We ran r2SCAN+rVV10 on Be1 Cs1 Se3 Tm1 in P2₁/m and found that its energy separation ΔE to the next valence band is 0.13 eV. When bismuth selenobromide in P6₃mc is calculated with r2SCAN+rVV10, the energy separation ΔE to the next valence band is 0.23 eV. We ran r2SCAN+rVV10 on O1 Po1 Rb4 in Cmcm and found that its energy separation ΔE to the next valence band is 0.00 eV. When Na1 Nd1 Te2 in R3̄m is calculated with r2SCAN+rVV10, the energy separation ΔE to the next valence band is 0.00 eV. We ran r2SCAN on Ge1 S5 Sr2 Zr1 in Cmc2₁ and found that its energy separation ΔE to the next valence band is 0.55 eV. When perovskite CoInO₃ in Pnma is calculated with r2SCAN+U, the energy separation ΔE to the next valence band is 0.00 eV. We ran r2SCAN+rVV10 on H1 K3 Te1 in Pm3̄m and found that its energy separation ΔE to the next valence band is 0.00 eV. When Cr2 Lu1 Na1 O8 in I4̄m2 is calculated with r2SCAN, the energy separation ΔE to the next valence band is 0.07 eV.